{"formula": "CdHg2TeSSe", "sg": "P2_1, No. 4", "xc": "r2SCAN+D3(BJ)", "average volume per atom [A^3/atom]": 29}
{"formula": "Sr2Ag2PAs", "sg": "P-6m2, No. 187", "case": "pressurized to 2 GPa", "xc": "hybrid DFT (HSE06)", "average volume per atom [A^3/atom]": 23}
{"formula": "TiRhPt", "sg": "P6_3/mmc, No. 194", "xc": "DFT (r2SCAN)", "average volume per atom [A^3/atom]": 15}
{"formula": "Mg4YSc3Ir2", "sg": "Amm2, No. 38", "xc": "PET-OMAD-S (machine-learned potential)", "average volume per atom [A^3/atom]": 21}